crystal & space group & system & method & e²qQ/h for ⁶⁹Ga [MHz] & integrated spin magnetization in the atom's Voronoi volume [electrons] \\
\hline
wurtzite GaN & P63mc & Al on Ga's site next to Mn on Ga's site, charge +1, spin 3/2, about C1 symmetry, nucleus: Ga with 4 N at 1.94 to 2.00 Å, 3.2 Å from the atom with the most spin & r2SCAN on HSE06 geometries & 15.8 & 0.011 \\
beta-Ga2O3 & C2/m & Li on Ga's site, charge -1, spin 1/2, on the Ga site with 4 O at a mean 1.84 Å, about Cs symmetry, nucleus: Ga with 6 O at 1.93 to 2.12 Å, 4.7 Å from the atom with the most spin, mean of 2 alike & r2SCAN on HSE06 geometries & 12.3 & 0.000 \\